{"formula": "ScInSe2", "sg": "R3m, No. 160", "case": "hydrogen interstitial", "xc": "HSE06 hybrid DFT", "ε(0/-) − E_v [eV]": 0.00, "E_c − ε(0/-) [eV]": 0.40}
{"formula": "perovskite YGaO3", "sg": "Pnma, No. 62", "case": "gallium vacancy", "xc": "r2SCAN with HSE06 band edges", "remark": "further charges may be stable", "ε(+/2-) − E_v [eV]": 1.44, "E_c − ε(+/2-) [eV]": 4.38, "ε(2-/3-) − E_v [eV]": 1.78, "E_c − ε(2-/3-) [eV]": 4.03}
{"formula": "sulvanite-type Cu3TaS4", "case": "copper self-interstitial", "xc": "r2SCAN with HSE06 band edges", "remark": "further charges may be stable", "ε(+/0) − E_v [eV]": 2.13, "E_c − ε(+/0) [eV]": 0.79}
{"formula": "K2HfH6", "sg": "P-62m, No. 189", "case": "zirconium on the hafnium site", "xc": "r2SCAN with HSE06 band edges", "remark": "further charges may be stable", "ε(0/-) − E_v [eV]": 4.81, "E_c − ε(0/-) [eV]": 0.07}
{"formula": "CaZn2As2", "sg": "P-3m1, No. 164", "case": "arsenic self-interstitial", "xc": "r2SCAN with HSE06 band edges", "ε(+/0) − E_v [eV]": 0.07, "E_c − ε(+/0) [eV]": 1.21, "ε(0/-) − E_v [eV]": 0.26, "E_c − ε(0/-) [eV]": 1.02}
{"formula": "coesite (SiO2)", "case": "carbon on the oxygen site, site 8f at 0.23 0.35 0.67", "xc": "HSE06 hybrid DFT", "remark": "further charges may be stable", "ε(2+/+) − E_v [eV]": 0.66, "E_c − ε(2+/+) [eV]": 7.04, "ε(+/0) − E_v [eV]": 2.41, "E_c − ε(+/0) [eV]": 5.29, "ε(0/2-) − E_v [eV]": 5.01, "E_c − ε(0/2-) [eV]": 2.69}
{"formula": "Cu2ZnSnS4", "sg": "Pmn21", "case": "Cu vacancy", "xc": "DD-RSH-CAM", "ε(0/-) − E_v [eV]": 0.07, "E_c − ε(0/-) [eV]": 1.61}
{"formula": "AlTaO4", "sg": "C2/m, No. 12", "case": "tantalum antisite on the aluminum site", "xc": "DD-RSH-CAM", "ε(2+/+) − E_v [eV]": 5.26, "E_c − ε(2+/+) [eV]": 2.20, "ε(+/0) − E_v [eV]": 5.96, "E_c − ε(+/0) [eV]": 1.51, "ε(0/-) − E_v [eV]": 6.28, "E_c − ε(0/-) [eV]": 1.19}
{"formula": "BaP4Te2", "sg": "Pnma, No. 62", "case": "nitrogen on the phosphorus site, site 8d at 0.07 0.01 0.46", "xc": "r2SCAN+rVV10 with HSE06 band edges", "remark": "further charges may be stable", "ε(+/0) − E_v [eV]": 0.02, "E_c − ε(+/0) [eV]": 1.68, "ε(0/2-) − E_v [eV]": 1.41, "E_c − ε(0/2-) [eV]": 0.30}
{"formula": "beta-SrCN2", "sg": "R-3m, No. 166", "case": "nickel on the strontium site", "xc": "r2SCAN with HSE06 band edges", "ε(+/0) − E_v [eV]": 0.59, "E_c − ε(+/0) [eV]": 3.79, "ε(0/-) − E_v [eV]": 2.82, "E_c − ε(0/-) [eV]": 1.56, "ε(-/2-) − E_v [eV]": 3.60, "E_c − ε(-/2-) [eV]": 0.78}
{"formula": "Sr7GeN6", "sg": "Pbcn", "case": "Sb on Ge's site", "xc": "r2SCAN with HSE06 band edges", "ε(+/0) − E_v [eV]": 2.14, "E_c − ε(+/0) [eV]": 0.01}
{"formula": "cubic HfW2O8", "case": "oxygen vacancy, site 4a at 0.48 0.48 0.48", "xc": "DD-RSH-CAM", "ε(2+/+) − E_v [eV]": 4.70, "E_c − ε(2+/+) [eV]": 2.79, "ε(+/0) − E_v [eV]": 6.01, "E_c − ε(+/0) [eV]": 1.47}
{"formula": "Zn2Ge2As3P", "sg": "C2, No. 5", "case": "oxygen on the arsenic site, site 2a at 0 0.74 0", "xc": "HSE06 hybrid DFT", "ε(+/-) − E_v [eV]": 0.67, "E_c − ε(+/-) [eV]": 0.68}
{"formula": "HfZr3O8", "sg": "P1, No. 1", "case": "nitrogen on the oxygen site, site 1a at 0.34 0.36 0.4", "xc": "HSE06 hybrid DFT", "remark": "further charges may be stable", "ε(3+/+) − E_v [eV]": 1.71, "E_c − ε(3+/+) [eV]": 3.85, "ε(+/0) − E_v [eV]": 1.99, "E_c − ε(+/0) [eV]": 3.56, "ε(0/-) − E_v [eV]": 2.17, "E_c − ε(0/-) [eV]": 3.39}
{"formula": "SrSeO4", "sg": "P21/c, No. 14", "case": "strontium self-interstitial", "xc": "r2SCAN with HSE06 band edges", "remark": "further charges may be stable", "ε(2+/0) − E_v [eV]": 3.33, "E_c − ε(2+/0) [eV]": 2.63}
{"formula": "Li4Ta3NbO12", "sg": "R3, No. 146", "case": "nitrogen on the oxygen site, site 9b at 0.05 0.34 0.61", "xc": "HSE06 hybrid DFT", "ε(3+/2+) − E_v [eV]": 1.83, "E_c − ε(3+/2+) [eV]": 3.36}
{"formula": "Sr2CaBN3", "sg": "P4/mmm, No. 123", "case": "hydrogen interstitial", "xc": "HSE06 hybrid DFT", "ε(+/0) − E_v [eV]": 1.70, "E_c − ε(+/0) [eV]": 0.00}
{"formula": "Bi4V2O11", "sg": "P-1, No. 2", "case": "oxygen vacancy, site 2i at 0.44 0.81 0.14", "xc": "r2SCAN with HSE06 band edges", "remark": "further charges may be stable", "ε(2+/+) − E_v [eV]": 2.22, "E_c − ε(2+/+) [eV]": 1.08}
{"formula": "Dy2ZnS4", "sg": "Pnma, No. 62", "case": "sulfur antisite on the zinc site", "xc": "r2SCAN with HSE06 band edges", "remark": "4f levels left out", "ε(-/2-) − E_v [eV]": 1.37, "E_c − ε(-/2-) [eV]": 1.95}
{"formula": "Rb3Tl2I5", "sg": "C2/m, No. 12", "case": "barium on the rubidium site, site 4i at 0.2 0 0.8", "xc": "r2SCAN+rVV10 with HSE06 band edges", "remark": "further charges may be stable", "ε(+/0) − E_v [eV]": 3.14, "E_c − ε(+/0) [eV]": 0.66}
{"formula": "AgCuCdSiS4", "sg": "I-4, No. 82", "case": "nitrogen on the sulfur site", "xc": "HSE06 hybrid DFT", "remark": "further charges may be stable", "ε(0/-) − E_v [eV]": 0.69, "E_c − ε(0/-) [eV]": 1.43}
{"formula": "Cu3PS4", "sg": "Pmn21", "case": "Cd on Cu's site, site 2a at 0 0.15 0", "xc": "HSE06 hybrid DFT", "remark": "further charges may be stable", "ε(+/-) − E_v [eV]": 1.97, "E_c − ε(+/-) [eV]": 0.27}
{"formula": "ferroelectric orthorhombic ZrO2", "case": "carbon on the oxygen site, site 4a at 0.13 0.43 0.36", "xc": "r2SCAN with HSE06 band edges", "remark": "further charges may be stable", "ε(+/-) − E_v [eV]": 2.97, "E_c − ε(+/-) [eV]": 2.53, "ε(-/2-) − E_v [eV]": 3.26, "E_c − ε(-/2-) [eV]": 2.24}
{"formula": "Zn2Sn2As3P", "sg": "C2, No. 5", "case": "samarium on the zinc site", "xc": "r2SCAN+rVV10 with HSE06 band edges", "remark": "4f levels left out", "ε(+/0) − E_v [eV]": 0.96, "E_c − ε(+/0) [eV]": 0.00}
{"formula": "La(CO3)F", "sg": "P-62m, No. 189", "case": "fluorine vacancy", "xc": "DD-RSH-CAM", "remark": "The perfect crystal gains by a distortion that a defect or a carrier set off in another calculation, so it is probably unstable at 0 K, and these numbers are for the undistorted form; From another starting structure this defect rearranged the whole cell, so a lower form exists, its energies are upper limits, and its levels may be wrong", "ε(+/0) − E_v [eV]": 6.51, "E_c − ε(+/0) [eV]": 2.72, "ε(0/-) − E_v [eV]": 7.46, "E_c − ε(0/-) [eV]": 1.78}
{"formula": "LiCaYBr6", "sg": "P-31c", "case": "Li vacancy", "xc": "r2SCAN+rVV10 with HSE06 band edges", "remark": "further charges may be stable", "ε(0/-) − E_v [eV]": 1.28, "E_c − ε(0/-) [eV]": 3.94}
{"formula": "CuPt-ordered In2AsP", "case": "phosphorus vacancy", "xc": "HSE06 hybrid DFT", "ε(+/0) − E_v [eV]": 0.72, "E_c − ε(+/0) [eV]": 0.11, "ε(0/-) − E_v [eV]": 0.75, "E_c − ε(0/-) [eV]": 0.08}
{"formula": "Y2ScN3", "sg": "P-3m1, No. 164", "case": "magnesium on the scandium site", "xc": "r2SCAN with HSE06 band edges", "ε(0/-) − E_v [eV]": 0.00, "E_c − ε(0/-) [eV]": 0.99}
{"formula": "Sm(SeO3)Cl", "sg": "Pnma, No. 62", "case": "nitrogen on the oxygen site, site 8d at 0.14 0.58 0.07", "xc": "r2SCAN with HSE06 band edges", "remark": "4f levels left out", "ε(0/-) − E_v [eV]": 2.30, "E_c − ε(0/-) [eV]": 3.74}
{"formula": "Si", "case": "silicon self-interstitial paired with zinc on a lattice site", "xc": "HSE06 hybrid DFT", "remark": "Zn_Si–Si_i(+2) has rearranged away from the named sites; Zn_Si–Si_i(+1) has rearranged away from the named sites", "ε(2+/+) − E_v [eV]": 0.32, "E_c − ε(2+/+) [eV]": 0.82}
{"formula": "NbS3", "sg": "P21/c, No. 14", "case": "arsenic on the sulfur site, site 4e at 0.13 0.07 0.92", "xc": "DD-RSH-CAM", "ε(+/0) − E_v [eV]": 0.50, "E_c − ε(+/0) [eV]": 0.62, "ε(0/-) − E_v [eV]": 0.99, "E_c − ε(0/-) [eV]": 0.13}
{"formula": "tetragonal KBH4", "case": "barium on the potassium site", "xc": "HSE06 hybrid DFT", "ε(+/0) − E_v [eV]": 6.31, "E_c − ε(+/0) [eV]": 1.09}